Simulation summary

crystal & space group & theory & result \\
\hline
BaZnIn2Al & I-4m2 & r²SCAN & nearest-neighbour bond length d(In–Al) 2.79 Å; nearest-neighbour bond length d(Zn–In) 2.79 Å; nearest-neighbour bond length d(Ba–In) 3.63 Å \\
Nb14VW & P4/mmm & r²SCAN & nearest-neighbour bond length d(Nb–W) 2.82 Å; Nb–Nb nearest-neighbor distance 2.83 Å; nearest-neighbour bond length d(Nb–V) 2.83 Å \\
ScAu4Si2 & Cmmm & r²SCAN & Si–Si nearest-neighbor distance 2.25 Å; nearest-neighbour bond length d(Au–Si) 2.44 Å; nearest-neighbour bond length d(Sc–Au) 3.16 Å \\
Pt4CuSn & C2/m & r²SCAN & nearest-neighbour bond length d(Pt–Cu) 2.68 Å; nearest-neighbour bond length d(Pt–Sn) 2.70 Å \\
Rh5Pt7 & C2/m & r²SCAN & Pt–Pt nearest-neighbor distance 2.72 Å; nearest-neighbour bond length d(Rh–Pt) 2.73 Å \\
TlMgPS4 & P2_1/m & r²SCAN & nearest-neighbour bond length d(P–S) 2.03 Å; nearest-neighbour bond length d(Mg–S) 2.54 Å; nearest-neighbour bond length d(Tl–S) 3.15 Å \\
BaPdBi3 & Pmn2_1 & r²SCAN+rVV10 & nearest-neighbour bond length d(Pd–Bi) 2.71 Å; nearest-neighbour bond length d(Ba–Pd) 3.41 Å \\
Ca2ZnO3 & Immm & r²SCAN & nearest-neighbour bond length d(Zn–O) 2.20 Å; nearest-neighbour bond length d(Ca–O) 2.28 Å \\